Calculated properties

Q: What does transition-state theory on PBEsol give for an isolated Ru adatom at the A-type step (square microfacet) of Ru(0001), with every third edge site occupied by Mn (remark: the same calculation in r2SCAN+rVV10 missed its lab check on barriers; the added element's arrangement is assumed)?
A: The rate per path of descending the step by a hop (25 °C) is 0.00017 s⁻¹, the rate per path of descending the step by a hop (100 °C) is 0.29 s⁻¹, the rate per path of descending the step by a hop (250 °C) is 1500 s⁻¹ and the rate per path of descending the step by a hop (400 °C) is 160000 s⁻¹.